Computed values

At the LAK on r2SCAN geometries level, an O atom (bonded to 4 Zn; 2.74 Å from the defect) at an O vacancy holding one H (charge -1; as H on metal; the missing O was bonded to 3 In and 1 Zn; nearest metals In at 2.1 Å, In at 2.1 Å, In at 2.4 Å, Zn at 2.4 Å and Zn at 3.0 Å) in glassy InGaZnO₄ (remark: such values missed their lab check; a learned potential made the glass; it may ionize in a larger cell; metals trap two of the electrons, and in HSE06 such forms are almost never as stable as charge +1) shows a ¹⁷O quadrupolar coupling constant C_Q of 3.40 MHz. According to DFT-r2SCAN, an O atom (bonded to 2 In and 2 Zn; to 2 In and 1 Zn without the defect; 3.63 Å from the defect) at an O vacancy with one H 4.2 Å away (charge -1; as H on metal; the missing O was bonded to 2 In and 2 Zn; the metals nearest to the vacant site are In at 1.6 Å, Zn at 2.0 Å, Zn at 2.5 Å, In at 3.1 Å and Zn at 3.3 Å) in amorphous In-Zn-O with In:Zn = 1:2 (remark: such values missed their lab check; a learned potential made the glass; it may ionize in a larger cell; metals trap two of the electrons, and in HSE06 such forms are almost never as stable as charge +1) has a ¹⁷O quadrupolar coupling constant C_Q of -2.96 MHz and a quadrupolar asymmetry of 0.56. At the HSE06 on r2SCAN geometries level, an O atom (bonded to 1 Ga and 2 Zn; 1.62 Å from the defect) at interstitial H (charge +1; as a hydroxyl; nearest metals Ga at 2.2 Å, Zn at 2.4 Å, Zn at 2.6 Å, Ga at 2.9 Å and In at 2.9 Å) in amorphous phase of In-Ga-Zn-O with 2:1:3 cation stoichiometry (remark: such values missed their lab check; a learned potential made the glass; the sign means little, as η is near 1) shows a ¹⁷O quadrupolar coupling constant C_Q of -3.36 MHz. According to HSE06 on r2SCAN geometries, an O atom (bonded to 2 In and 2 Zn; 3.53 Å from the defect) at an O vacancy holding two H (charge +2; as one H on metal and a hydroxyl; the missing O was bonded to 3 In; nearest metals In at 2.0 Å, In at 2.1 Å, In at 2.3 Å, Zn at 3.4 Å and In at 3.6 Å) in amorphous In-Zn-O with In:Zn = 5:1 (remark: such values missed their lab check; a learned potential made the glass) has a ¹⁷O quadrupolar coupling constant C_Q of 2.17 MHz. According to LAK on r2SCAN geometries, an O atom (bonded to 2 In and 1 Ga; 3.25 Å from the defect) at interstitial H (charge -1; as a hydroxyl; nearest metals Ga at 2.3 Å, In at 2.4 Å, Ga at 2.6 Å, In at 2.6 Å and In at 3.4 Å) in amorphous In-Ga-O with In:Ga = 3:1 (remark: such values missed their lab check; a learned potential made the glass; it may ionize in a larger cell; metals trap two of the electrons, and in HSE06 such forms are almost never as stable as charge +1) has a ¹⁷O quadrupolar coupling constant C_Q of 4.88 MHz. According to HSE06 on r2SCAN geometries, an O atom (bonded to 1 In and 2 Ga; 3.99 Å from the defect) at interstitial H (charge -1; as H on metal; nearest metals Ga at 1.5 Å, Ga at 2.6 Å, Ga at 2.7 Å, In at 2.8 Å and Ga at 3.1 Å) in amorphous In-Ga oxide (In:Ga = 1:5) (remark: such values missed their lab check; a learned potential made the glass; usually not the lowest form at this charge; includes a lasting rearrangement of the glass; the sign means little, as η is near 1) has a ¹⁷O quadrupolar coupling constant C_Q of 3.06 MHz. According to r2SCAN with semicore states, an O atom (bonded to 2 In and 2 Ga at 1.88 to 2.38 Å) in amorphous In-Ga-O with In:Ga = 1:1 (defect-free, melt-quenched sample 5) (remark: such values missed their lab check; a learned potential made the glass; the sign means little, as η is near 1) has a ¹⁷O quadrupolar coupling constant C_Q of 3.04 MHz. According to HSE06 on r2SCAN geometries, an O atom (bonded to 3 In and 1 Ga; 3.66 Å from the defect) at an O vacancy holding two H (charge 0; as two H on metals; the missing O was bonded to 3 Ga; nearest metals Ga at 1.9 Å, Ga at 2.3 Å, Ga at 2.4 Å, Ga at 2.9 Å and Ga at 3.0 Å) in amorphous In-Ga-O with In:Ga = 1:2 (remark: such values missed their lab check; a learned potential made the glass) has a ¹⁷O quadrupolar coupling constant C_Q of 1.71 MHz. According to LAK on r2SCAN geometries, an O atom (bonded to 1 In, 1 Ga and 2 Zn; 2.90 Å from the defect) at an O vacancy holding one H (charge +1; as H on metal; the missing O was bonded to 2 Ga and 1 Zn; nearest metals Ga at 1.7 Å, Zn at 2.2 Å, Ga at 2.2 Å, Zn at 2.8 Å and Ga at 3.2 Å) in amorphous In-Ga-Zn oxide (In:Ga:Zn = 2:3:1) (remark: such values missed their lab check; a learned potential made the glass; includes a lasting rearrangement of the glass) has a ¹⁷O quadrupolar coupling constant C_Q of 2.98 MHz. At the HSE06 on r2SCAN geometries level, an O atom (bonded to 2 Ga and 1 Zn; 2.72 Å from the defect) at an O vacancy (charge 0; the missing O was bonded to 1 Ga and 3 Zn; nearest metals Zn at 1.6 Å, Ga at 1.7 Å, Zn at 2.3 Å, Zn at 2.5 Å and In at 3.2 Å) in amorphous In-Ga-Zn oxide (In:Ga:Zn = 3:2:1) (remark: such values missed their lab check; a learned potential made the glass) shows a ¹⁷O quadrupolar coupling constant C_Q of 5.25 MHz. At the HSE06 on r2SCAN geometries level, an O atom (bonded to 1 In, 1 Ga and 2 Zn; to 1 In, 1 Ga and 1 Zn without the defect; 3.97 Å from the defect) at interstitial H (charge +1; as a hydroxyl; nearest metals Ga at 2.5 Å, Ga at 2.5 Å, Zn at 2.9 Å, In at 3.0 Å and In at 4.0 Å) in amorphous phase of In-Ga-Zn-O with 1:2:1 cation stoichiometry (remark: such values missed their lab check; a learned potential made the glass; includes a lasting rearrangement of the glass) shows a ¹⁷O quadrupolar coupling constant C_Q of -2.84 MHz. At the HSE06 on r2SCAN geometries level, an O atom (bonded to 2 In and 1 Ga; 2.64 Å from the defect) at interstitial H (charge -1; as a hydroxyl; nearest metals Zn at 2.6 Å, In at 2.7 Å, In at 3.0 Å, In at 3.1 Å and In at 3.1 Å) in amorphous phase of In-Ga-Zn-O with 2:1:1 cation stoichiometry (remark: such values missed their lab check; a learned potential made the glass; metals trap two of the electrons, and in HSE06 such forms are almost never as stable as charge +1; includes a lasting rearrangement of the glass) shows a ¹⁷O quadrupolar coupling constant C_Q of 3.97 MHz. According to LAK on r2SCAN geometries, an O atom (bonded to 2 Ga and 1 Zn at 1.82 to 1.98 Å) (the lower in coupling of 2 such) in amorphous Ga-Zn-O with Ga:Zn = 2:1 (defect-free, melt-quenched sample 3) (remark: such values missed their lab check; a learned potential made the glass; the sign means little, as η is near 1) has a ¹⁷O quadrupolar coupling constant C_Q of -4.00 MHz. According to LAK on r2SCAN geometries, an O atom (bonded to 3 Ga; 2.50 Å from the defect) at interstitial H (charge -1; as a hydroxyl; nearest metals Ga at 2.3 Å, Ga at 2.5 Å, Ga at 2.7 Å, Ga at 2.8 Å and Ga at 3.0 Å) in glassy Ga₂O₃ (remark: such values missed their lab check; a learned potential made the glass; metals trap two of the electrons; includes a lasting rearrangement of the glass; the sign means little, as η is near 1) has a ¹⁷O quadrupolar coupling constant C_Q of -5.08 MHz. At the DFT-r2SCAN level, an O atom (bonded to 3 In and 1 Zn; 2.82 Å from the defect) at interstitial H (charge -1; as H on metal; nearest metals In at 1.8 Å, In at 1.8 Å, In at 3.2 Å, In at 3.5 Å and In at 3.6 Å) in amorphous In-Zn-O with In:Zn = 2:1 (remark: such values missed their lab check; a learned potential made the glass; usually not the lowest form at this charge; includes a lasting rearrangement of the glass) shows a ¹⁷O quadrupolar coupling constant C_Q of -2.19 MHz and a quadrupolar asymmetry of 0.85. According to HSE06 on r2SCAN geometries, an O atom (neighbours Zn at 1.95 Å (which has 4 O), Zn at 1.97 Å (4 O), In at 2.09 Å (6 O), In at 2.47 Å (5 O); 2.95 Å from the defect) at an O vacancy holding one H (charge +1; as H on metal; the missing O was bonded to 1 In and 2 Zn; nearest metals Zn at 1.7 Å, Zn at 1.9 Å, In at 2.2 Å, Zn at 3.3 Å and Zn at 3.5 Å) in amorphous In-Zn-O with In:Zn = 1:1 (remark: such values missed their lab check; a learned potential made the glass; the sign means little, as η is near 1) has a ¹⁷O quadrupolar coupling constant C_Q of 2.32 MHz and a quadrupolar asymmetry of 0.92. At the LAK on r2SCAN geometries level, an O atom (bonded to 1 In and 3 Zn; 2.70 Å from the defect) at an O vacancy (charge +2; the missing O was bonded to 4 Zn; nearest metals Zn at 2.1 Å, Zn at 2.4 Å, Zn at 2.5 Å, Zn at 3.1 Å and Zn at 3.2 Å) in amorphous In-Zn-O with In:Zn = 1:5 (remark: such values missed their lab check; a learned potential made the glass; includes a lasting rearrangement of the glass) shows a ¹⁷O quadrupolar coupling constant C_Q of 2.86 MHz. According to DFT-r2SCAN, an O atom (bonded to 1 In, 1 Ga and 1 Zn; 3.86 Å from the defect) at an O vacancy (charge +2; the missing O was bonded to 2 Ga and 1 Zn; nearest metals Ga at 1.9 Å, Zn at 2.1 Å, Ga at 2.6 Å, Ga at 3.4 Å and Ga at 3.4 Å) in amorphous phase of In-Ga-Zn-O with 1:4:1 cation stoichiometry (remark: such values missed their lab check; a learned potential made the glass; includes a lasting rearrangement of the glass) has a ¹⁷O quadrupolar coupling constant C_Q of 5.64 MHz and a quadrupolar asymmetry of 0.40. At the DFT-r2SCAN level, an O atom (bonded to 3 Ga; 2.83 Å from the defect) at an O vacancy holding two H (charge +2; as one H on metal and a hydroxyl; the missing O was bonded to 3 Ga; nearest metals Ga at 1.8 Å, Ga at 1.8 Å, Ga at 2.5 Å, Ga at 3.3 Å and Ga at 3.4 Å) in amorphous Ga-Zn-O with Ga:Zn = 5:1 (remark: such values missed their lab check; a learned potential made the glass) shows a ¹⁷O quadrupolar coupling constant C_Q of 6.34 MHz and a quadrupolar asymmetry of 0.14. At the HSE06 on r2SCAN geometries level, an O atom (bonded to 1 In and 3 Zn; 2.70 Å from the defect) at an O vacancy holding one H (charge -1; as H on metal; the missing O was bonded to 3 In and 1 Zn; nearest metals In at 2.1 Å, Zn at 2.3 Å, In at 2.4 Å, In at 2.4 Å and In at 3.1 Å) in amorphous phase of In-Ga-Zn-O with 1:3:6 cation stoichiometry (remark: such values missed their lab check; a learned potential made the glass; it may ionize in a larger cell; metals trap two of the electrons, and in HSE06 such forms are almost never as stable as charge +1) shows a ¹⁷O quadrupolar coupling constant C_Q of -2.65 MHz. According to LAK on r2SCAN geometries, an O atom (bonded to 2 In and 1 Ga; 2.71 Å from the defect) at an O vacancy holding one H (charge +1; as H on metal; the missing O was bonded to 2 Ga and 1 Zn; nearest metals Ga at 1.8 Å, Ga at 1.9 Å, Zn at 2.2 Å, Ga at 2.9 Å and Zn at 3.4 Å) in amorphous phase of In-Ga-Zn-O with 1:3:2 cation stoichiometry (remark: such values missed their lab check; a learned potential made the glass; the sign means little, as η is near 1) has a ¹⁷O quadrupolar coupling constant C_Q of 3.55 MHz. At the LAK on r2SCAN geometries level, an O atom (bonded to 3 In and 1 Zn; 3.24 Å from the defect) at an O vacancy (charge +2; the missing O was bonded to 3 In and 1 Zn; nearest metals Zn at 2.1 Å, In at 2.5 Å, In at 2.6 Å, In at 2.8 Å and Zn at 3.1 Å) in amorphous In-Ga-Zn oxide (In:Ga:Zn = 5:1:3) (remark: such values missed their lab check; a learned potential made the glass; includes a lasting rearrangement of the glass) shows a ¹⁷O quadrupolar coupling constant C_Q of -2.53 MHz. According to LAK on r2SCAN geometries, an O atom (bonded to 3 In at 2.09 to 2.14 Å) in glassy In₂O₃ (defect-free, melt-quenched sample 7) (remark: such values missed their lab check; a learned potential made the glass) has a ¹⁷O quadrupolar coupling constant C_Q of 3.85 MHz. According to DFT-r2SCAN, an O atom (bonded to 2 In and 1 Ga; to 2 In and 2 Ga without the defect; 3.64 Å from the defect) at an O vacancy holding one H (charge -1; as H on metal; the missing O was bonded to 2 In and 2 Ga; nearest metals In at 1.9 Å, Ga at 2.1 Å, In at 2.2 Å, Ga at 2.3 Å and Ga at 3.4 Å) in amorphous In-Ga-O with In:Ga = 2:1 (remark: such values missed their lab check; a learned potential made the glass; it may ionize in a larger cell; metals trap two of the electrons, and in HSE06 such forms are almost never as stable as charge +1; includes a lasting rearrangement of the glass) has a ¹⁷O quadrupolar coupling constant C_Q of 6.13 MHz and a quadrupolar asymmetry of 0.72. At the DFT-r2SCAN level, an O atom (neighbours Ga at 1.83 Å (which has 4 O), Zn at 1.91 Å (4 O), Zn at 1.97 Å (4 O); 3.27 Å from the defect) at an O vacancy holding one H (charge +1; as H on metal; the missing O was bonded to 1 In, 1 Ga and 1 Zn; nearest metals Ga at 1.7 Å, In at 2.3 Å, Zn at 2.4 Å, In at 3.3 Å and Zn at 3.3 Å) in amorphous phase of In-Ga-Zn-O with 2:1:2 cation stoichiometry (remark: such values missed their lab check; a learned potential made the glass) shows a ¹⁷O quadrupolar coupling constant C_Q of -4.26 MHz and a quadrupolar asymmetry of 0.78. According to DFT-r2SCAN, an O atom (bonded to 2 In and 2 Zn; 3.66 Å from the defect) at an O vacancy (charge 0; the missing O was bonded to 2 In and 2 Zn; nearest metals Zn at 1.8 Å, In at 1.9 Å, Zn at 2.1 Å, In at 2.4 Å and Ga at 3.4 Å) in amorphous phase of In-Ga-Zn-O with 4:2:3 cation stoichiometry (remark: such values missed their lab check; a learned potential made the glass) has a ¹⁷O quadrupolar coupling constant C_Q of 1.61 MHz and a quadrupolar asymmetry of 0.30. According to HSE06 on r2SCAN geometries, an O atom (bonded to 4 Zn; 3.13 Å from the defect) at an O vacancy holding two H (charge 0; as two H on metals; the missing O was bonded to 4 Zn; nearest metals Zn at 2.0 Å, Zn at 2.1 Å, Zn at 2.4 Å, Zn at 2.8 Å and Zn at 2.9 Å) in amorphous Ga-Zn-O with Ga:Zn = 1:5 (remark: such values missed their lab check; a learned potential made the glass; includes a lasting rearrangement of the glass) has a ¹⁷O quadrupolar coupling constant C_Q of 2.13 MHz. At the HSE06 on r2SCAN geometries level, an O atom (bonded to 3 In; 3.07 Å from the defect) at an O vacancy holding one H (charge -1; as H on metal; the missing O was bonded to 3 In; nearest metals In at 1.8 Å, In at 2.2 Å, In at 2.2 Å, In at 2.9 Å and In at 3.6 Å) in amorphous phase of In-Ga-Zn-O with 10:1:1 cation stoichiometry (remark: such values missed their lab check; a learned potential made the glass; it may ionize in a larger cell; metals trap two of the electrons, and in HSE06 such forms are almost never as stable as charge +1) shows a ¹⁷O quadrupolar coupling constant C_Q of 4.09 MHz. At the HSE06 on r2SCAN geometries level, an O atom (bonded to 2 In and 2 Zn; 3.89 Å from the defect) at an O vacancy holding one H (charge +1; as H on metal; the missing O was bonded to 3 In; nearest metals In at 2.1 Å, In at 2.3 Å, In at 2.5 Å, Zn at 3.4 Å and In at 3.5 Å) in amorphous phase of In-Ga-Zn-O with 5:1:6 cation stoichiometry (remark: such values missed their lab check; a learned potential made the glass) shows a ¹⁷O quadrupolar coupling constant C_Q of 6.65 MHz. According to HSE06 on r2SCAN geometries, an O atom (bonded to 4 In; 3.23 Å from the defect) at interstitial H (charge -1; as H on metal; nearest metals In at 1.7 Å, Ga at 2.4 Å, Ga at 2.9 Å, In at 2.9 Å and In at 3.2 Å) in amorphous phase of In-Ga-Zn-O with 3:1:1 cation stoichiometry (remark: such values missed their lab check; a learned potential made the glass; usually not the lowest form at this charge; the sign means little, as η is near 1) has a ¹⁷O quadrupolar coupling constant C_Q of 1.84 MHz. At the LAK on r2SCAN geometries level, an O atom (bonded to 2 In and 2 Zn; 2.59 Å from the defect) at an O vacancy with one H 3.4 Å away (charge -1; as H on metal; the missing O was bonded to 4 Zn; the metals nearest to the vacant site are In at 1.8 Å, Zn at 1.9 Å, Zn at 1.9 Å, Zn at 2.7 Å and Zn at 3.1 Å) in amorphous In-Zn-O with In:Zn = 1:3 (remark: such values missed their lab check; a learned potential made the glass; it may ionize in a larger cell; metals trap two of the electrons, and in HSE06 such forms are almost never as stable as charge +1; the sign means little, as η is near 1) shows a ¹⁷O quadrupolar coupling constant C_Q of -2.71 MHz.